Within LDA, Si$_{3}$GeSn$_{2}$ (Imm2, no. 44) is found to have a V/N of 23.9 Å³ per atom.
Within MACE-MPA-0 (machine-learned potential), Ta6C2N (P312) is found to have a V/N of 13.8 Å³ per atom.
CaCd$_{2}$ZnO$_{4}$ (calcium cadmium zinc oxide) (Pm, no. 6) (+3.6% [010]/[001] shear strain) was studied in PBE, where its mean NN distance equals 2.114 Å, its d$_{min}$(O–first shell) equals 1.978 Å and its maximum first-shell bond length around oxygen equals 2.307 Å.
Within PBE+D3(BJ), Ga$_{2}$SeS (P3m1, no. 156) is found to have a hole effective mass m$_{h}$* harmonically averaged over directions of 0.304 m_e.
Within PBE, intermetallic Hf$_{2}$Cr$_{3}$Ru (P6$_{3}$/mmc, no. 194) is found to have a formation enthalpy of -0.23 eV/atom.
Within r2SCAN, intermetallic IrCo$_{2}$NiAl$_{4}$ (Pmmm, no. 47) (biaxially strained by -0.75% in the (001) plane) is found to have a magnetic moment per atom of 0.16 μB per atom.
A two-dimensional (2D) nanosheet of InGaS$_{2}$ (indium gallium sulfide) (biaxial in-plane strain ε = +0.5%) was studied in r2SCAN (remark: doubtful), where its EA equals 4.48 eV.
Within LDA, CdHgTe$_{2}$ (cadmium mercury telluride) (P3m1, no. 156) (ε$_{biax}$ = +2% in the (0001) plane, all other strains zero) (remark: without LO-TO splitting) is found to have a highest phonon wavenumber at q = 0 (without LO–TO splitting) of 141 cm⁻¹.
NaBaZrBiO6 (F-43m) (-2.4% biaxial strain in the (001) plane) was studied in HSE06@PBE, where its computed E$_{g}$ equals 3.22 eV.
Within PBEsol, NaRhGe$_{3}$ (sodium rhodium germanide) (I4mm, no. 107) is found to have a ρλ along the c-axis of 15.82 10⁻¹⁶ Ω m².
SrTiO$_{3}$ (strontium titanium oxide) (P4mm, no. 99) (ε$_{biax}$ = +1.6% in the (001) plane, all other strains zero) was studied in PBEsol (remark: doubtful), where its hole effective mass m$_{h}$* harmonically averaged over directions equals 1.176 m_e.
Within LDA, intermetallic Pt$_{3}$Hg (Pm$\bar{3}$m, no. 221) (biaxially strained by -0.8% in the (111) plane) is found to have a V/N of 15.6 Å³ per atom.